DFT (PBEsol) predicts that hexagonal CoPd(112̄0) surface [#187] (6.6 Å thin film) has a mean distance to the nearest neighbour of 2.420 Å, a distance between the film's outermost nuclei of 5.434 Å and a shortest distance between two atoms of 2.290 Å.